Computed values

Compound & System & Theory & Remark & Ru 3d5/2 relative binding energy (substrate line set to zero) [eV] \\
\hline
bare RuAl(110) & surface Ru atom (bonded to H, 6 Al and 4 Ru; level with the adsorbate-free surface's top heavy atom; one of 2 alike) beside reacted HBr (split into Br (on Al and Ru) and H (on Ru)), coverage 1.00 per nm² & RPBE ΔSCF on r2SCAN+rVV10 geometries & its lab check passed, but had no case like this; other products may be lower & -0.05 \\